Within r2SCAN+rVV10, Ba2ClHO in Cmme is found to have an average volume per atom of 24.3 Å³/atom.
Within r2SCAN+rVV10, MgSO3·5H2O in Cm is found to have an average volume per atom of 9.5 Å³/atom.